{"compound": "rhombohedral BaCa2Pd9", "space_group": "R-3m", "method": "r²SCAN", "field gradient Vzz (Ba) [×10²¹ V/m²]": 7.71, "field gradient's asymmetry (Ba)": 0.00, "quadrupole coupling size (Ba) [MHz]": 44.0, "highest NQR line (Ba) [MHz]": 22.0, "field gradient Vzz (Ca) [×10²¹ V/m²]": 0.64, "field gradient's asymmetry (Ca)": 0.00}
{"compound": "orthorhombic CaSc5Pd6", "space_group": "Cmmm", "method": "r²SCAN", "bulk modulus [GPa]": 105}
{"compound": "Sr2Ir2InSi", "space_group": "P4mm", "method": "r²SCAN", "interband ε2 (3 eV)": 9.1, "interband ε2 (5 eV)": 4.6}
{"compound": "triclinic Sr2As6O11", "space_group": "P1", "method": "r²SCAN", "mean Bader charge (Sr) [e]": 1.71, "mean Bader charge (As) [e]": 1.73, "mean Bader charge (O) [e]": -1.26}
{"compound": "BaPd(IO3)4", "space_group": "P1", "method": "r²SCAN", "gap slope with pressure [meV/GPa]": 12.8, "calculated gap slope with log volume [eV]": -0.27, "calculated least direct gap slope with log volume [eV]": -0.60, "hydrostatic bulk modulus [GPa]": 21.0}
{"compound": "monoclinic NaAgZrS3", "space_group": "P2_1/m", "method": "HSE", "calculated least direct gap [eV]": 2.17, "calculated band gap with spin-orbit coupling [eV]": 2.15}
{"compound": "monoclinic PbOs(PO4)2", "space_group": "C2/m", "method": "r²SCAN", "electron mass (at 9° from the normal to the ab plane) [m_e]": 3.8, "electron mass (at 9° from a) [m_e]": 7.0, "electron mass (along b) [m_e]": 15}
{"compound": "orthorhombic KNa2LiH4", "space_group": "Cmcm", "method": "r²SCAN", "nearest neighbours (Li–H) [Å]": 1.83, "nearest neighbours (Na–H) [Å]": 2.29, "nearest neighbours (K–H) [Å]": 2.80}
{"compound": "orthorhombic Na2Eu(CO3)F3", "space_group": "Pbca", "method": "r²SCAN shifted to the HSE06 gap", "onset of direct absorption at 1 per μm [eV]": 3.08, "calculated onset above band gap [eV]": 0.00, "onset of direct absorption at 10 per μm [eV]": 3.08, "direct absorption at 589 nm [per μm]": 0.00, "efficiency of an ideal solar cell 0.5 μm thick by direct absorption [%]": 2.8}
{"compound": "monoclinic SrZrSiO5", "space_group": "C2/c", "method": "r²SCAN", "electron mass (at 3° from c) [m_e]": 0.81, "electron mass (at 3° from the normal to the bc plane) [m_e]": 2.1, "electron mass (along b) [m_e]": 2.2}
{"compound": "tetragonal Ti2MnIr", "space_group": "P4/mmm", "method": "r²SCAN", "states at the Fermi level per eV per atom of its element (Ti 3d)": 0.17, "states at the Fermi level per eV per atom of its element (Mn 3d)": 0.18, "states at the Fermi level per eV per atom of its element (Ir 5d)": 0.059}
{"compound": "monoclinic K2TbYTe4", "space_group": "P2/m", "method": "r²SCAN+rVV10", "distance to the next valence band [eV]": 0.00}
{"compound": "cubic Ba2BiScO6", "space_group": "Fm-3m", "method": "r²SCAN", "highest NQR line (O) [MHz]": 1.65}
{"compound": "rhombohedral LiCa3SbO6", "space_group": "R-3c", "method": "r²SCAN", "field gradient Vzz (Li) [×10²¹ V/m²]": 0.036, "field gradient's asymmetry (Li)": 0.00, "quadrupole coupling size (Li) [MHz]": 0.035, "highest NQR line (Li) [MHz]": 0.017, "field gradient Vzz (Ca) [×10²¹ V/m²]": -1.35, "field gradient's asymmetry (Ca)": 0.74}
{"compound": "Co6OF11", "space_group": "Amm2", "method": "r²SCAN+U", "nearest neighbours (Co–O) [Å]": 1.75, "nearest neighbours (Co–F) [Å]": 1.99}
{"compound": "rhombohedral ScRh3Si7", "space_group": "R-3c", "method": "r²SCAN", "interband ε2 (0.5 eV)": 8.6, "interband ε2 (0.75 eV)": 8.5, "interband ε2 (1 eV)": 17, "interband ε2 (1.25 eV)": 22, "interband ε2 (1.5 eV)": 22, "interband ε2 (2 eV)": 20}
{"compound": "monoclinic Ba5(AsO4)3S", "space_group": "P2_1/m", "method": "r²SCAN", "calculated least direct gap [eV]": 0.56}
{"compound": "anti-B-sesquioxide-type Mg3N2", "space_group": "C2/m", "method": "r²SCAN", "mean Bader charge (Mg) [e]": 1.66, "mean Bader charge (N) [e]": -2.50}
{"compound": "BaCaCuSi3", "space_group": "Fmmm", "method": "r²SCAN", "states at the Fermi level per eV per atom of its element (Ba 5d)": 0.31, "states at the Fermi level per eV per atom of its element (Ca 3d)": 0.14, "states at the Fermi level per eV per atom of its element (Cu 3d)": 0.028, "states at the Fermi level per eV per atom of its element (Si 3p)": 0.13}
{"compound": "orthorhombic Cs5TaS4Br2", "space_group": "Amm2", "method": "HSE", "calculated band gap [eV]": 3.99}
{"compound": "tetragonal Mg2Ni5B2As", "space_group": "P4/mbm", "method": "r²SCAN", "electrons per atom (filled shells, As 4p)": 3.9, "band centre from the Fermi level (filled shells, As 4p) [eV]": -5.06}
{"compound": "Sr2NiPdP2", "space_group": "P-6m2", "method": "r²SCAN", "bulk modulus [GPa]": 82}
{"compound": "Rh2(SeO3)3", "space_group": "P63/m", "method": "r²SCAN", "mean Bader basin volume (Rh) [Å³]": 12.2, "mean Bader basin volume (Se) [Å³]": 17.0, "mean Bader basin volume (O) [Å³]": 13.5}
{"compound": "rhombohedral HgCdTeSe", "space_group": "R3m", "method": "GW (G0W0@HSE06)", "calculated least direct gap [eV]": 0.59, "quasiparticle weight at valence top": 0.73, "quasiparticle weight at conduction bottom": 0.75}